Computed values

When a metal with a share of the trapped electrons at an O vacancy holding one H (charge -1; with two electrons trapped on metals) in amorphous InGaZnO4 is calculated with r2SCAN ΔSCF (remark: not checked against measurements; a learned potential made the glass; without the cell's charged background, about 0.2 eV higher per unit of positive charge; some sites may ionize in a larger cell; some sites include a lasting rearrangement of the glass; most sites are probably less stable than at charge +1), the average Zn 2p binding energy shift for 19 sites occupied by Zn, with respect to the Zn average in the defect-free film is -0.05 eV, the lowest Zn 2p binding energy shift among 19 Zn sites with respect to the Zn average in the defect-free film is -0.54 eV, the highest Zn 2p core-level shift among 19 Zn sites, relative to the mean Zn 2p binding energy of the defect-free film is 0.53 eV, the mean Zn 2p binding-energy shift of the 3 sites coordinated by 2 O and 1 H, referenced to the mean for Zn in the defect-free film is 0.38 eV, the ΔE_B(Zn 2p) relative to the Zn average in the defect-free film (mean of the 12 sites coordinated to 3 O) is -0.14 eV and the ΔE_B(Zn 2p) relative to the Zn average in the defect-free film (mean of the 3 sites coordinated to 4 O) is -0.24 eV.
We ran PBEsol ΔSCF on r2SCAN geometries on zinc-site bismuth in zincite (ZnO) (charge +3, atom: Zn with 3 O at 1.90 to 1.91 Å, 5.3 Å from the defect) (remark: such values missed their lab check, which had only other elements) and found that its Zn 2p core-level binding energy shift from the defect-free crystal is 1.56 eV.